Calculated properties

Within r²SCAN, an O atom (neighbours Ga at 1.80 Å (which has 4 O), Zn at 1.86 Å (3 O), Zn at 1.91 Å (4 O); 2.9 Å from the defect) at interstitial H (charge 0; as H on metal; nearest metals Zn at 1.7 Å, Zn at 2.8 Å, Ga at 3.2 Å, Ga at 3.3 Å and Ga at 3.4 Å) in amorphous Ga-Zn oxide (Ga:Zn = 2:1) (remark: a learned potential made the glass; this form is never the stable one in HSE06) is found to have an atomic s spin population ρ_s in the PAW sphere of 0.001 electrons and a p contribution to the atom's net spin in its projector augmented-wave (PAW) sphere of 0.045 electrons. An O atom (neighbours In at 2.04 Å (which has 4 O), In at 2.06 Å (5 O), In at 2.24 Å (6 O); 3.23 Å from the defect) at an O vacancy (charge +1; the missing O was bonded to 3 In and 1 Zn; nearest metals Zn at 1.8 Å, In at 2.0 Å, In at 2.3 Å, In at 2.5 Å and Ga at 3.6 Å) in amorphous InGaZnO4 was studied in LAK on r2SCAN geometries (remark: a learned potential made the glass; this form is never the stable one in HSE06), where its atomic s spin population ρ_s in the PAW sphere equals 0.005 electrons and its p contribution to the atom's net spin in its projector augmented-wave (PAW) sphere equals 0.067 electrons.